Calculated properties

| crystal | space group | case | method | remark | result |
|---|---|---|---|---|---|
| MgHfAs2 | R-3m | (11-20) slab, d_slab = 7.6 Å | SevenNet-l3i5 (machine-learned potential) | - | surface energy γ 0.9 J m⁻² |
| Ni2Se3 | R-3c | (10-11) slab, d_slab = 10.0 Å | OFR2 | doubtful: it includes the strain energy of another functional's geometry | surface energy γ 0.7 J m⁻² |
| Sr2Au4CuSi3 | P-4m2 | Ni_Au (site 2 of 3), 1 out of 12 | r²SCAN | - | substitutional energy 0.1 eV |
| PtAg2 | P2/m | (001) slab, d_slab = 12.3 Å | PET-OMat-S (machine-learned potential) | - | surface energy γ 1.0 J m⁻² |
| In3Se4 | R-3m | Ag_In (3-fold site), 1 out of 12 | LDA | - | N(E) within ~0.4 eV of EF 0.196 states/eV per atom |
| SrMg2As2 | P-3m1 | (11-20) surface, 4.4 Å film | PBEsol | - | ionisation energy 4.4 eV |
| CaPtAs | P-6m2 | Pt_As^0, supercell size: 24 atoms | LAK | - | N(E) within ~0.4 eV of EF 0.460 states/eV per atom |
| B1 CrN | - | Mg_Cr, 1 out of 16 | optB86b-vdW | not the ground state; doubtful | net magnetic moment of the simulation cell (spin only) 28.6 μB |
| ZrTiGeSi3 | C2 | - | MACE-MPA-0 (machine-learned potential) | without LO-TO splitting | top zone-centre optical mode 327 cm-1 |
| Ti6TaCo5 | Immm | V_Ti^0 (next to 7 Co, 1 Ta and 6 Ti), supercell size: 24 atoms | SOGGA | doubtful | net magnetic moment of the simulation cell (spin only) 2.324 μB |
| Y2CuAl3 | P63/mmc | (10-10) slab, d_slab = 9.5 Å | r²SCAN | - | calculated energy gap 0.0 eV |
| Ca3PdIn3Ge2 | P31m | Al substituting for Ge, 1 in 6 | r²SCAN+SOC | - | N(E) within ~0.4 eV of EF 0.368 states/eV per atom |